Calculated properties

RPBE//rev-vdW-DF2 predicts that the decomposition of surface-bound CH<sub>2</sub>C(C)C(C)CH<sub>2</sub>O to surface-bound CH<sub>2</sub>C(C)C(C)CH<sub>2</sub> and O on Ru(0001) already carrying 11.8 O adatoms per nm² (1.02 nm² surface supercell) has a reaction barrier measured from the adsorbed reactant of 0.67 eV, an E<sub>TS</sub> − E(separately adsorbed products) of 1.85 eV and a transition-state energy relative to that on the clean surface, both referenced to the gas phase of 3.64 eV.

RPBE//rev-vdW-DF2 predicts that the reaction SiH2OC(CF3)(CHC(CF3)(O))* → hfac* + SiH2* on Cu(111) (hfac: hexafluoroacetylacetonate) (remark: the top lies below the separated reactants or products) has a reaction barrier measured from the adsorbed reactant of 0.71 eV.